DFT results

| compound | case | theory | remark | energy relative to the wurtzite phase [meV per formula unit] |
|---|---|---|---|---|
| zinc blende GaN doped with Hf on 6.25% of cation sites, charge-compensated by cation vacancies on 2.08% of cation sites | stress-free, one quasi-random Ga44Hf3N48 cell | DFT (PBEsol) | not checked against measurements | 20.8 |